r²SCAN predicts that Lu substituting for Mg in orthorhombic MgSiN2 (space group Pna21) (1 in 8) has a net spin moment of the cell of 1 μB and a largest spin moment on one atom of 0.153 μB.
HISS predicts that Mo substituting for Nb in cubic perovskite BaNbO3 (space group Pm-3m) (1 in 8) (remark: doubtful) has a net spin moment of the cell of 1.5 μB.
GGA-PBEsol gives Cu_Mn in monoclinic H₂MnO₅Se (space group No. 15) (site fraction 1/4) (remark: not the ground state) a net spin moment of the cell of 14 μB and a largest spin moment on one atom of 4.073 μB.
GGA-PBEsol gives Sb_Si in ilmenite-type MgO₃Si (site fraction 1/8) a net spin moment of the cell of 1 μB and a largest spin moment on one atom of 0.140 μB.
rVV10 predicts that P_O in tetragonal Cl₄MoO (space group No. 79) (site fraction 1/4) has a net spin moment of the cell of 1 μB and a largest spin moment on one atom of 0.244 μB.
r²SCAN predicts that Nb_Mo in rhombohedral potassium barium molybdenum oxide (K₂BaMo₂O₈) (space group No. 166) (site fraction 1/4) has a net spin moment of the cell of 1 μB and a largest spin moment on one atom of 0.270 μB.
r²SCAN+rVV10 predicts that Co_Al in orthorhombic magnesium aluminum oxide (MgAl₂O₄) (space group No. 63) (site fraction 1/20) has a net spin moment of the cell of 4 μB and a largest spin moment on one atom of 2.973 μB.
GGA-PBEsol gives Na_Y in hexagonal O₃Y₂ (space group No. 164) (site fraction 1/18) (remark: doubtful) a net spin moment of the cell of 1.789 μB and a largest spin moment on one atom of 0.121 μB.
HSE predicts that Re_Mn in cubic Y-Mn-Co compound YMnCo₄ (space group No. 216) (site fraction 1/4) (remark: doubtful) has a net spin moment of the cell of 44.08 μB.
PBEsol+SOC gives Al_V in orthorhombic tantalum vanadium oxide (TaVO₅) (space group No. 62) (site fraction 1/4) a net spin moment of the cell of 1.908 μB, a largest spin moment on one atom of 0.217 μB and a largest orbital moment on one atom, in size of 0.002 μB.
r²SCAN+rVV10 predicts that Mn_Mo in hexagonal rubidium molybdenum sulfide (RbMo₃S₃) (space group No. 176) (dopant: Mn, 16.7%) (remark: doubtful: the moment doesn't fit the electron count, so bands are partly filled on this k-mesh) has a net spin moment of the cell of 1.333 μB and a largest spin moment on one atom of 2.600 μB.
r²SCAN gives Sn_Al in zinc blende AlAs (space group No. 216) (site fraction 1/16) (remark: doubtful: the moment doesn't fit the electron count, so bands are partly filled on this k-mesh) a net spin moment of the cell of 0.703 μB and a largest spin moment on one atom of 0.104 μB.
DFT-LDA predicts that V_O× in tetragonal potassium barium bismuth oxide (KBa₄Bi₃O) (space group No. 140) (36-atom supercell) has a net spin moment of the cell of 0.000 μB and a largest spin moment on one atom of 0.000 μB.
HSE gives V_As× (site 2 of 3) in monoclinic Al₈As₃P₂Sb₃ (space group No. 8) (32-atom supercell) (remark: doubtful) a net spin moment of the cell of 0.500 μB and a largest spin moment on one atom of 0.050 μB.
DFT-LDA gives Ba substituting for La in MgLa2GeO6 (space group R-3) (1 in 6) (remark: doubtful: the moment doesn't fit the electron count, so bands are partly filled on this k-mesh) a net spin moment of the cell of 0.855 μB and a largest spin moment on one atom of 0.144 μB.
M05-2X gives Se substituting for N in CuCNS (space group P63mc) (1 in 8) a net spin moment of the cell of 1 μB and a largest spin moment on one atom of 0.359 μB.